## monoclinic W₄MoReO₁₆F₂ (C2/m, No. 12)
r2SCAN, for the best-conducting or the mean polarisation results
lowest plasmon energy (best-conducting or mean polarization): 1.91 eV

## tetragonal Sr₄TiTa₃O₁₂ (P4/mmm, No. 123), wavelength: 633, thickness: 10
r2SCAN, for the best-conducting or the mean polarisation results
lowest plasmon energy (best-conducting or mean polarization): 2.05 eV

## Ga6ON5 (P3m1), (0001) surface
r2SCAN results
remark: may be polar
specific surface energy: 0.29 J/m2

## tetragonal Zn₂OSe (I4̄2d, No. 122)
r2SCAN results
κph,a (300 K, r2SCAN BTE): 10.84 W/m·K
phonon thermal conductivity along b at 300 K from r²SCAN Boltzmann transport calculations: 10.84 W/m·K
κL,c(300 K) from DFT (r2SCAN) + phonon BTE: 12.28 W/m·K
r2SCAN BTE mean free path Λ50 at 50% thermal conductivity accumulation at 300 K: 93.9 nm
lattice contribution to the thermal conductivity at 300 K (directional average, single isotope per element, r2SCAN + BTE): 11.82 W/m·K
four-phonon (4ph) share of scattering among the phonons responsible for heat transport at 300 K from the Peierls–Boltzmann equation in r2SCAN: 9.7 %

## orthorhombic RuIr₂ZnGa₂Ge₂ (Pnn2, No. 34)
r2SCAN results
incompressibility: 177 GPa

## wolframite-type gallium orthotantalate (P2/c, No. 13)
r2SCAN results
incompressibility: 224 GPa

## tetragonal Cu₃InS₄ (I4̄2m, No. 121)
PBEsol results
e-ph-limited resistivity at 300 K, minimised over current direction: 23.24 μΩ·cm
ratio of the resistivity along the least conductive direction to that along the most conductive: 1.27
electron-phonon resistivity at 77 K in the Ziman approximation: 4.28 μΩ·cm
phonon-limited temperature coefficient of resistivity α (300 K): 0.375 % per K
electron mean free time in the Drude model at 300 K: 13.0 fs
PBEsol plasma energy: 3.73 eV

## MgGe(BO3)2 (R-3), temperature: 300
r2SCAN results
lattice thermal conductivity along the most conductive direction at 300 K (BTE, r2SCAN): 21.76 W/m·K
lattice contribution to the thermal conductivity at 300 K (directional average, single isotope per element, r2SCAN + BTE): 19.72 W/m·K
four-phonon (4ph) share of scattering among the phonons responsible for heat transport at 300 K from the Peierls–Boltzmann equation in r2SCAN: 2.9 %
r2SCAN BTE mean free path Λ50 at 50% thermal conductivity accumulation at 300 K: 40.3 nm
κph,a (300 K, r2SCAN BTE): 21.76 W/m·K
phonon thermal conductivity along b at 300 K from r²SCAN Boltzmann transport calculations: 21.76 W/m·K